Calculated properties

HSE06 on r²SCAN geometries predicts that 3C-SiC (F-43m) with In on 3.7% of the C sites (1.8×10²¹ cm⁻³) (periodic array of neutral dopants, at the undoped r2SCAN lattice, no spin-orbit coupling) (remark: not checked against measurements) has a total spin moment per impurity of 0.42 Bohr magnetons, a local magnetic moment of In of 0.09 Bohr magnetons and a magnetic moment μNN on the neighbors of In of 0.08 Bohr magnetons. LAK on r²SCAN geometries gives an In atom (bonded to 5 O; 3.53 Å from the defect) at interstitial H (charge +1; as a hydroxyl; nearest metals In at 2.5 Å, In at 2.6 Å, In at 2.7 Å, Zn at 2.9 Å and Ga at 3.2 Å) in amorphous InGaZnO4 of low density (4.75 g/cm³) (remark: such values missed their lab check, which had only other elements; a learned potential made the glass) a C_Q(¹¹⁵In) of -282 MHz. scalar-relativistic r²SCAN predicts that an isolated Al⁰–V⁰ atom pair (lowest-energy electronic solution found) has a HOMO eigenvalue at an interatomic distance of 0.45 Å of -4.54 eV, a HOMO eigenvalue at an interatomic distance of 0.5 Å of -4.91 eV, a HOMO eigenvalue at an interatomic distance of 0.6 Å of -5.24 eV, a HOMO eigenvalue at an interatomic distance of 0.7 Å of -4.93 eV, a HOMO eigenvalue at an interatomic distance of 0.8 Å of -3.73 eV and a HOMO eigenvalue at an interatomic distance of 0.9 Å of -3.36 eV. r²SCAN+rVV10 on rescaled rev-vdW-DF2 geometries predicts that B in place of one Ti atom 4.5 Å below the Ti(0001) surface (remark: the same calculation in rev-vdW-DF2 missed its lab check on pure metals; magnetic, but relaxed without spin) has an E_subst for B replacing Ti, with μ(B) = E(BH3, gas) − (3/2)E(H2, gas) and μ(Ti) = E(solid Ti) per atom of -0.54 eV. r²SCAN+rVV10 predicts that the reaction Mo(CO)6 → Mo(CO)5* + CO* at a full inhibitor layer of hexafluoroacetylacetone (enol) (bound by Hhfac → C5HO2F6* + ½ H2; 2.6 per nm²), less one molecule per cell, on bare molybdenum(110) (1.54 nm² periodic slab model) has a shorter reacting Mo–C bond distance at the saddle point of 1.94 Å, a max of the two reacting Mo-C distances at the TS of 2.63 Å and an interatomic distance of the reacting Mo–Mo pair in the TS geometry of 3.17 Å. PBE0-D3(BJ)//ωB97X-D3(BJ) predicts that the gas-phase dissociative ionization e⁻ + ZrCl3(acac) → ZrCl2(acac) + Cl⁺ + 2 e⁻ (acac: acetylacetonato) (remark: not checked against measurements) has a thermochemical onset at 0 K of 17.07 eV. rev-vdW-DF2 predicts that the reaction Ti(CH3CH(CH3)O)(CH3C(CH3)O)* → Ti(CH3CH(CH3)O)* + CH3C(CH3)O* on N/Ti-terminated TiN(100) has a length of the breaking Ti-O bond in the transition state of 3.57 Å, a TS imaginary mode frequency with a frozen slab (absolute value) of 52 cm⁻¹, a transition-state net Bader charge of the adsorbate of 0.22 e and a zero-point vibrational energy correction to the forward reaction barrier of -0.03 eV. r²SCAN with a full core hole gives an O atom (neighbours Ga at 1.79 Å (which has 4 O), Zn at 1.94 Å (4 O), Zn at 2.05 Å (4 O)) in amorphous InGaZnO_x (In/Ga/Zn molar ratio 3/1/2) (pristine, quenched model 4, 1 eV broadening, energies calibrated against the measured ZnO peak) (remark: such values missed their lab check; a learned potential made the glass) an O K-edge onset energy (σ = 0.25 Mb) of 532.22 eV, an O K-edge XAS intensity-weighted average energy (IWAE, 528–548 eV) of 538.64 eV, an oxygen K-edge absorption peak energy (1st of 2 peaks) of 534.2 eV and an E_peak (O K-edge XAS, 2nd of 2 peaks) of 536.3 eV. r²SCAN gives an O atom (bonded to 2 In and 1 Ga; 3.73 Å from the defect) at interstitial H (charge +1; as a hydroxyl; nearest metals Ga at 2.4 Å, Zn at 2.6 Å, In at 2.6 Å, Ga at 2.7 Å and Zn at 2.9 Å) in amorphous InGaZnO_x (In/Ga/Zn molar ratio 1/3/2) (remark: such values missed their lab check; a learned potential made the glass) a ¹⁷O quadrupolar coupling constant C_Q of 4.41 MHz and an electric-field-gradient (EFG) asymmetry η of 0.86. ωB97X-D3(BJ) predicts that gaseous AlH3(thf)⁺ (doublet, cation of: trihydrido(tetrahydrofuran)aluminium) has a charge on the Al atom from Hirshfeld population analysis (HPA) of 0.59 e, a q_min (Hirshfeld, one terminal H on central Al) of -0.11 e, a highest Hirshfeld (stockholder) charge on a single-atom hydrogen ligand of the aluminum center of 0.00 e, a Hirshfeld charge on the tetrahydrofuran ligand of 0.52 e, a spin population (Hirshfeld) of the aluminum atom of 0.31 and a minimum Hirshfeld spin population on a terminal H atom bonded to the central Al of 0.00. r²SCAN gives one N atom replacing one O atom in amorphous Ga-Zn oxide (Ga:Zn atomic ratio 1:5) (on O site, pre-defect bond distances 1.84 Å to Ga and 1.96/2.06/2.15 Å to Zn) (remark: a learned potential made the glass; not checked against measurements, and a related check on crystals missed; the RPA puts such levels lower in energy; one site in one model) a (-/+) thermodynamic transition level below the conduction band edge of 1.21 eV. DFT-LDA gives Pca2₁ Hf0.5Zr0.5O2 with 6.25% Gd on cation sites, compensated by vacancies on 1.56% of O sites ((001) layer biaxially strained by 0%, one Hf15Zr15Gd2O63 quasirandom cell, no configurational averaging) (remark: not checked against measurements) a lattice parameter a of 5.213 Å, a unit-cell parameter b of 5.015 Å and a cell parameter c of 5.045 Å. detailed balance with unit sticking on r²SCAN+rVV10//rev-vdW-DF2 gives CO2 adspecies on the Si termination of Mo5Si3(110) (remark: the same calculation in rev-vdW-DF2 missed its lab check on binding energies) a lg(k_des/s⁻¹) at T = 200 °C of 8.8, a lg(k_des/s⁻¹) at T = 300 °C of 10.1 and a lg(k_des/s⁻¹) at T = 400 °C of 10.9. PBEsol ΔSCF on r²SCAN+rVV10 geometries predicts that a C atom (in a molecule with no bond to the surface; bonded to 4 C; one of 2 alike) of intact adsorbed 2,2,6,6-tetramethyl-3,5-heptanedione (enol) on SiO2(101) (α-cristobalite, single SiOH: 4.9 nm⁻²) (surface coverage 0.61 nm⁻²) (remark: its lab check passed, but had no case like this) has a C 1s binding energy (referenced to the vacuum level of the adsorbate-free surface, calibrated to one measured line) of 291.13 eV. ωB97X-D3(BJ) predicts that gaseous MnMe⁺ (sextet, cation of: methylmanganese) has a charge on the Mn atom from Hirshfeld population analysis (HPA) of 0.97 e, a charge on the methyl ligand from Hirshfeld population analysis of 0.03 e, a spin population (Hirshfeld) of the manganese atom of 4.97 and a Hirshfeld spin population on CH₃ of 0.03. B2GP-PLYP-D3(BJ)//ωB97X-D3(BJ) gives gaseous SnH2(NMe3) (name: dihydrido(trimethylamine)tin) (remark: not checked against measurements) an ionisation energy (vertical) of 7.45 eV, an adiabatic ionisation potential (AIP) of 6.96 eV, an adiabatic EA with the anion optimized to a complex of weakly interacting fragments of 0.18 eV and a vertical detachment energy of the anion (weakly bound fragments) of 1.26 eV. r²SCAN predicts that amorphous indium zinc oxide (In:Zn = 1:1 in atomic ratio) with interstitial oxygen (charge state q = -1, O with In neighbors at 2.23 Å, 2.27 Å and 2.30 Å) (remark: a learned potential made the glass; a lower form of another sort isn't counted) has a Bader charge of that O of -0.95 e. GGA-PBEsol predicts that the 8-formula-unit anatase TiO2 cell containing 1 substitutional Zn_Ti and 2 interstitial H_i (fully optimized lattice, most stable atomic arrangement found) (remark: the same calculation in r2SCAN+rVV10 missed its lab check; these methods wrongly put other TiO2 phases below rutile) has a ΔE vs. rutile of -16.3 meV per formula unit. PBE0-D3(BJ)/SMD//B3LYP-D4 with 12 explicit outer waters predicts that the aqueous-phase ligand substitution [Co(H2O)6]²⁺ + C2H2O2S²⁻ → [Co(C2H2O2S)(H2O)4] + 2 H2O (ligand, in any protonation state: thioglycolate) (remark: the same calculation in ωB97M-V/SMD missed its lab check; the method's mean absolute error on like measurements is 2.2 log units) has a binding constant expressed as log10 K at 25 °C of 10.9. RPBE//rev-vdW-DF2 predicts that the surface reaction CCHCHC(ads) → CHCHC(ads) + C(ads) on the Si/Ti-terminated (131) face of C54-TiSi2 (lattice parameters a < b < c) (remark: not checked against measurements; the surface itself rearranges) has an energy change of the surface reaction, each species adsorbed on its own of 0.56 eV. r²SCAN+rVV10 predicts that a slab model of the monoclinic HfO2 (-111) surface (P21/c, free-standing, 6 cation layers) (bare, doped with 1 Ta for Hf and 1 N for O per 44 Å² cell, dopants in the middle layers) (remark: not checked against measurements; the k-mesh can miss a band edge) has an E_vac − E_VBM at the surface with the higher E_vac of 6.85 eV, an ionization potential (IP) at the face with the lower vacuum level of 6.69 eV, an electron affinity χ on the side with the higher vacuum level of 3.05 eV, a lower-vacuum-level-side electron affinity of 2.89 eV and a calculated energy gap (counting any surface states) of 3.8 eV. GGA-PBEsol gives Sb_4/α-Al2O3(0001) (clean surface) (minimum-energy configuration found, non-reacted with the surface) (remark: the same calculation in r2SCAN+rVV10 missed its lab check) a per-atom dissociation energy of the supported cluster into isolated adatoms of 1.62 eV, a ΔE for detaching one adatom to infinite separation on the surface of 2.25 eV, an average binding energy per atom of the supported cluster, free-atom reference (positive = bound) of 2.79 eV and an energy cost of dividing into two surface-bound clusters with 2 and 2 atoms of 1.76 eV. r²SCAN+rVV10 gives the band of the C-C stretch of CH3 bonded to C (mixed with the skeletal bend at Ru bonded to C and 9 Ru; one mode per cell) at the reacting site before the step Et* + H* → C2H6 (earlier: C2H6 dissociates at a bond to H) on clean (0001) surface of ruthenium (slab model with a cell area of 1.0 nm²) (remark: not checked against measurements) a surface-normal component of the infrared intensity per cell of 0.5 km/mol. ωB97M-V/SMD//B3LYP-D4 with no outer waters gives the aqueous conversion of [Co(C2O4)2(H2O)2]²⁻ (octahedral, quartet, ligand bound by 4 carboxyl O) to [Co(C2O4)2(H2O)]²⁻ (trigonal bipyramidal, quartet, ligand bound by 4 carboxyl O) (balanced by liquid water; ligand, in any protonation state: oxalate) (remark: not checked against measurements) a standard Gibbs energy difference (products − reactants) at 25 °C of 8.6 kJ/mol. scalar-relativistic r²SCAN predicts that an isolated Co⁰–Y⁰ atom pair (unrestricted formalism, lowest electronic state obtained) has a mean-square total spin ⟨S²⟩ at a distance of 1.2 Å of 0.05, a mean-square total spin ⟨S²⟩ at a distance of 1.3 Å of 0.18, a mean-square total spin ⟨S²⟩ at a distance of 1.4 Å of 0.22, a mean-square total spin ⟨S²⟩ at a distance of 1.5 Å of 0.20, a mean-square total spin ⟨S²⟩ at a distance of 1.6 Å of 0.16 and a mean-square total spin ⟨S²⟩ at a distance of 1.8 Å of 0.00. GGA-PBEsol gives ZnO in the NaCl (B1) structure containing 16.7% beryllium on the metal sites (fully relaxed, single Zn40Be8O48 SQS) (remark: the same calculation in HSE06 missed its lab check) a calculated energy gap (counting any defect levels) of 1.3 eV. HSE06 on r²SCAN geometries gives an O atom (bonded to 2 In and 1 Ga; 2.62 Å from the defect) at an O vacancy (charge +2; the missing O was bonded to 3 In and 1 Ga; nearest metals In at 2.3 Å, In at 2.3 Å, Ga at 2.5 Å, In at 2.6 Å and In at 3.4 Å) in amorphous InGaZnO_x (In/Ga/Zn molar ratio 5/1/3) (remark: such values missed their lab check; a learned potential made the glass; the sign means little, as η is near 1) a ¹⁷O quadrupolar coupling constant C_Q of 4.67 MHz. ωB97M(2)//PBE0-D3(BJ) predicts that the gas-phase reaction NiCl2(tmeda) → NiCl(tmeda) + Cl (tmeda: tetramethylethylenediamine) (remark: far from the other functionals) has a ΔH_diss(298 K) of the bond of 314.6 kJ/mol. HSE06 on r²SCAN+rVV10 geometries predicts that wurtzite AlN with 12.5% Ca and 12.5% Si on the cation sublattice (0 GPa, one Al36Ca6Si6N48 quasirandom supercell, lowest of the unconstrained ferroelectric switching paths found, 48 formula units) (remark: not checked against measurements) has a polarization switching barrier of 64.5 meV per formula unit. r²SCAN+rVV10 gives one CO molecule in hydrogenated amorphous carbon (a-C:H) with 36% H (modelled as C96H54) (at one cell's bottleneck, centred 1.75 Å from the nearest atom of the undisturbed glass, closest contact O to H 1.78 Å, at the transition state) (remark: the glass is a bond-switching model; for the intact gas, which may also react with the glass) a maximum guest harmonic frequency in the frozen-host approximation of 1980 cm⁻¹, a guest harm. vib. freq. (2nd highest, glass fixed) of 480 cm⁻¹, an ω_harm of the guest (3rd highest mode, fixed host) of 390 cm⁻¹, a 4th highest harmonic vibrational wavenumber of the guest in the rigid glass of 330 cm⁻¹ and a 5th highest harmonic vibrational wavenumber of the guest in the rigid glass of 220 cm⁻¹. transition-state theory on r²SCAN+rVV10 predicts that the reaction aniline → NHPh* + H* (by N-H scission) on clean a-HfO2 surface (in-plane cell area 1.19 nm², pressure of the gas 10 Pa) (remark: this method missed its lab check on sticking probabilities; one patch of a glass that a learned potential made) has an activation energy for reaction out of the adsorbed state from the Arrhenius equation at 250 °C of 0.42 eV, a log10 of the prefactor of the reaction from the adsorbed state in s⁻¹ at 250 °C of 13.1, a log10 of the forward rate constant from the adsorbed state (s⁻¹) at 250 °C of 9.0, a common logarithm of the rate coefficient for the reverse process (per second) at 250 °C of 9.0 and a log10 of the site-normalized forward reaction rate in s⁻¹ at 250 °C, treating the reaction as irreversible of 4.4. r²SCAN predicts that an In atom (with a share of the trapped electrons; neighbours O at 2.10, 2.15 and 2.23 Å; nearest metal Zn at 2.78 Å; 1.76 Å from the defect) at an O vacancy (charge 0; the missing O was bonded to 1 In and 2 Zn; nearest metals In at 1.8 Å, Zn at 1.8 Å, Zn at 2.2 Å, Zn at 2.8 Å and In at 3.4 Å) in amorphous In-Ga-Zn oxide (In:Ga:Zn = 1:1:2) (remark: not checked against measurements; a learned potential made the glass; with the core hole its sign may differ) has an initial-state In 1s core-level binding energy shift relative to the In average in the defect-free film of 0.19 eV and an In 1s BE shift (initial state only, same atom, defective minus pristine) of 0.31 eV.